r²SCAN run on SmRh₃Si₂ [No. 191] finished: ρ_calc = 8.86 g cm⁻³, signed distance to the hull of all other phases (positive above) = 45 meV per atom, total density of states (TDOS) at E_F = 0.24 per eV per atom
r²SCAN run on Rh₂Si [No. 140] finished: ρ_calc = 9.79 g cm⁻³, signed distance to the hull of all other phases (positive above) = 140 meV per atom, cohesive energy = 5.79 eV per atom, total density of states (TDOS) at E_F = 0.84 per eV per atom [lab value: Rh2Si (α-Co2Si type, Pnma): density 9.9 g/cm³]
r²SCAN run on CrWO₄ [No. 12] finished: ρ_calc = 7.95 g cm⁻³, signed distance to the hull of all other phases (positive above) = -23 meV per atom, cohesive energy = 6.15 eV per atom
r2SCAN+rVV10 run on CaPd₃B [No. 221], non-spin-polarized finished: ρ_calc = 7.98 g cm⁻³, cohesive energy = 4.92 eV per atom, total density of states (TDOS) at E_F = 0.779 per eV per atom
r²SCAN run on AgCdGaTe₃ [No. 20] finished: ρ_calc = 5.79 g cm⁻³, signed distance to the hull of all other phases (positive above) = 8 meV per atom, cohesive energy = 2.67 eV per atom
r²SCAN run on Tb₂MnIr₃ [No. 194] finished: ρ_calc = 14.78 g cm⁻³, signed distance to the hull of all other phases (positive above) = 16 meV per atom, total density of states (TDOS) at E_F = 0.65 per eV per atom
r²SCAN run on spinel Y₂MgS₄ finished: ρ_calc = 3.18 g cm⁻³, signed distance to the hull of all other phases (positive above) = 11 meV per atom, cohesive energy = 5.29 eV per atom [lab value: Y2MgS4 (α, Yb3S4 type, Pnma): density 3.64 g/cm³ (low-temperature modification, X-ray)]
r2SCAN+rVV10 run on CsAs₃O₈ [No. 15] finished: ρ_calc = 4.64 g cm⁻³, signed distance to the hull of all other phases (positive above) = -56 meV per atom, cohesive energy = 4.24 eV per atom
r²SCAN run on bowieite (rhodium(III) sulfide) finished: ρ_calc = 6.37 g cm⁻³, signed distance to the hull of all other phases (positive above) = -22 meV per atom, cohesive energy = 4.57 eV per atom [lab value: density 6.4 g/cm³ (orthorhombic), cohesive energy 4.61 eV per atom]
r²SCAN run on Pd₄₈SbP₁₅ [No. 8], non-spin-polarized finished: ρ_calc = 9.96 g cm⁻³, cohesive energy = 4.40 eV per atom, total density of states (TDOS) at E_F = 0.32 per eV per atom
r2SCAN+D4 run on Si₄SeS₃ [No. 2] finished: ρ_calc = 2.97 g cm⁻³, signed distance to the hull of all other phases (positive above) = 434 meV per atom
r2SCAN+rVV10 run on hexagonal perovskite Ba₅Ta₄O₁₅ finished: ρ_calc = 8.04 g cm⁻³, signed distance to the hull of all other phases (positive above) = -55 meV per atom, cohesive energy = 7.02 eV per atom
r²SCAN run on BaSr₃Ti₄O₁₂ [No. 123] finished: ρ_calc = 5.36 g cm⁻³, signed distance to the hull of all other phases (positive above) = 4 meV per atom, cohesive energy = 6.44 eV per atom
r2SCAN+rVV10 run on BaBi₂F₈ [No. 12] finished: ρ_calc = 7.16 g cm⁻³, signed distance to the hull of all other phases (positive above) = 8 meV per atom, cohesive energy = 4.43 eV per atom
r2SCAN+rVV10 run on (H₃O)₄AgHfF₁₂ [No. 2] finished: ρ_calc = 3.36 g cm⁻³, signed distance to the hull of all other phases (positive above) = 111 meV per atom, cohesive energy = 3.74 eV per atom
r²SCAN run on Nd₅Pd₂Bi [No. 140] finished: ρ_calc = 8.28 g cm⁻³, total density of states (TDOS) at E_F = 0.88 per eV per atom
r²SCAN run on YMnSi [Pnma] finished: ρ_calc = 4.96 g cm⁻³, signed distance to the hull of all other phases (positive above) = 16 meV per atom, cohesive energy = 4.66 eV per atom, total density of states (TDOS) at E_F = 0.79 per eV per atom
r2SCAN+rVV10 run on La16TiPd15Sb32 [I-42m] finished: ρ_calc = 7.86 g cm⁻³, signed distance to the hull of all other phases (positive above) = 13 meV per atom, cohesive energy = 4.57 eV per atom, total density of states (TDOS) at E_F = 0.56 per eV per atom
r²SCAN run on InSb3Se6 [P21/m] finished: ρ_calc = 5.47 g cm⁻³, signed distance to the hull of all other phases (positive above) = 11 meV per atom, cohesive energy = 2.90 eV per atom
r²SCAN run on Sr₂Mg₁₆Ga [No. 160] finished: ρ_calc = 2.20 g cm⁻³, signed distance to the hull of all other phases (positive above) = 30 meV per atom, cohesive energy = 1.84 eV per atom, total density of states (TDOS) at E_F = 0.43 per eV per atom
r2SCAN+rVV10 run on K₈Pb₃CdCl₁₆ [No. 12] finished: ρ_calc = 3.21 g cm⁻³, signed distance to the hull of all other phases (positive above) = 15 meV per atom, cohesive energy = 3.33 eV per atom
r²SCAN run on Zr₃CuGa₃ [No. 63] finished: ρ_calc = 7.20 g cm⁻³, signed distance to the hull of all other phases (positive above) = 66 meV per atom, cohesive energy = 4.77 eV per atom, total density of states (TDOS) at E_F = 0.58 per eV per atom
r²SCAN run on Ni₃O₂(BO₃) [No. 55] finished: ρ_calc = 5.48 g cm⁻³, signed distance to the hull of all other phases (positive above) = -28 meV per atom, cohesive energy = 5.40 eV per atom, total density of states (TDOS) at E_F = 0.13 per eV per atom
r²SCAN run on Ca2PdSi [P21/m] finished: ρ_calc = 3.61 g cm⁻³, signed distance to the hull of all other phases (positive above) = 51 meV per atom, cohesive energy = 3.91 eV per atom, total density of states (TDOS) at E_F = 0.28 per eV per atom